## CdGaSbO5 (C2/c)
r²SCAN shifted to the HSE06 gap results
optical absorption edge at 1 μm⁻¹ (direct transitions only): 3.80 eV
calculated absorption onset relative to the band gap: 0.46 eV
optical absorption edge at 10 μm⁻¹ (direct transitions only): 4.68 eV
direct contribution to the absorption coefficient at 589 nm: 0.00 per μm
ideal solar cell efficiency for a 0.5 μm thick absorber with direct absorption only: 0.3 %

## C7H4N3OTl (P-1)
r²SCAN+rVV10 shifted to the HSE06 gap results
optical absorption edge at 1 μm⁻¹ (direct transitions only): 3.01 eV
calculated absorption onset relative to the band gap: 0.11 eV
optical absorption edge at 10 μm⁻¹ (direct transitions only): 3.33 eV
direct contribution to the absorption coefficient at 589 nm: 0.00 per μm
ideal solar cell efficiency for a 0.5 μm thick absorber with direct absorption only: 4.5 %

## AlI2Cl (Cm)
r²SCAN+rVV10 shifted to the HSE06 gap results
optical absorption edge at 1 μm⁻¹ (direct transitions only): 4.25 eV
calculated absorption onset relative to the band gap: 0.83 eV
optical absorption edge at 10 μm⁻¹ (direct transitions only): 5.00 eV
direct contribution to the absorption coefficient at 589 nm: 0.00 per μm
ideal solar cell efficiency for a 0.5 μm thick absorber with direct absorption only: 0.5 %

## BiRbCs2Cl6 (P21/c)
r²SCAN shifted to the HSE06 gap + spin-orbit coupling results
optical absorption edge at 1 μm⁻¹ (direct transitions only): 3.92 eV
calculated absorption onset relative to the band gap: 0.02 eV
optical absorption edge at 10 μm⁻¹ (direct transitions only): 3.95 eV
direct contribution to the absorption coefficient at 589 nm: 0.00 per μm
ideal solar cell efficiency for a 0.5 μm thick absorber with direct absorption only: 0.1 %

## C8H8N2Na2O14U (P-1)
r²SCAN+U shifted to the HSE06 gap results
optical absorption edge at 1 μm⁻¹ (direct transitions only): 3.72 eV
calculated absorption onset relative to the band gap: 0.08 eV
optical absorption edge at 10 μm⁻¹ (direct transitions only): 4.19 eV
direct contribution to the absorption coefficient at 589 nm: 0.00 per μm
ideal solar cell efficiency for a 0.5 μm thick absorber with direct absorption only: 0.5 %

## Tl5CsBr6 (C2/m)
r²SCAN+rVV10 shifted to the HSE06 gap results
optical absorption edge at 1 μm⁻¹ (direct transitions only): 3.40 eV
calculated absorption onset relative to the band gap: 0.09 eV
optical absorption edge at 10 μm⁻¹ (direct transitions only): 4.01 eV
direct contribution to the absorption coefficient at 589 nm: 0.00 per μm
ideal solar cell efficiency for a 0.5 μm thick absorber with direct absorption only: 1.7 %

## C15H17NO3 (P21)
r²SCAN+rVV10 shifted to the HSE06 gap results
optical absorption edge at 1 μm⁻¹ (direct transitions only): 5.31 eV
calculated absorption onset relative to the band gap: 0.01 eV
optical absorption edge at 10 μm⁻¹ (direct transitions only): 5.49 eV
direct contribution to the absorption coefficient at 589 nm: 0.00 per μm
ideal solar cell efficiency for a 0.5 μm thick absorber with direct absorption only: 0.0 %

## Be2HgTl2F8 (R-3m)
r²SCAN+rVV10 shifted to the HSE06 gap results
optical absorption edge at 1 μm⁻¹ (direct transitions only): 3.94 eV
calculated absorption onset relative to the band gap: 0.07 eV
optical absorption edge at 10 μm⁻¹ (direct transitions only): 5.06 eV
direct contribution to the absorption coefficient at 589 nm: 0.00 per μm
ideal solar cell efficiency for a 0.5 μm thick absorber with direct absorption only: 0.1 %

## BiAg2F5 (Pnma)
r²SCAN shifted to the HSE06 gap results
optical absorption edge at 1 μm⁻¹ (direct transitions only): 4.96 eV
calculated absorption onset relative to the band gap: 0.41 eV
optical absorption edge at 10 μm⁻¹ (direct transitions only): 5.30 eV
direct contribution to the absorption coefficient at 589 nm: 0.00 per μm
ideal solar cell efficiency for a 0.5 μm thick absorber with direct absorption only: 0.0 %

## Tb2PrK3Se6 (C2/m)
r²SCAN+rVV10 shifted to the HSE06 gap results
remark: 4f levels left out
optical absorption edge at 1 μm⁻¹ (direct transitions only): 3.34 eV
calculated absorption onset relative to the band gap: 0.68 eV
optical absorption edge at 10 μm⁻¹ (direct transitions only): 3.48 eV
direct contribution to the absorption coefficient at 589 nm: 0.00 per μm
ideal solar cell efficiency for a 0.5 μm thick absorber with direct absorption only: 1.6 %

## K4NiF6 (R-3c)
r²SCAN+U shifted to the HSE06 gap results
optical absorption edge at 1 μm⁻¹ (direct transitions only): 7.82 eV
calculated absorption onset relative to the band gap: 1.30 eV
optical absorption edge at 10 μm⁻¹ (direct transitions only): 7.88 eV
direct contribution to the absorption coefficient at 589 nm: 0.00 per μm
ideal solar cell efficiency for a 0.5 μm thick absorber with direct absorption only: 0.0 %

## Pt2ZnNa2O6 (C2/m)
r²SCAN shifted to the HSE06 gap results
optical absorption edge at 1 μm⁻¹ (direct transitions only): 3.84 eV
calculated absorption onset relative to the band gap: 0.18 eV
optical absorption edge at 10 μm⁻¹ (direct transitions only): 4.22 eV
direct contribution to the absorption coefficient at 589 nm: 0.00 per μm
ideal solar cell efficiency for a 0.5 μm thick absorber with direct absorption only: 0.2 %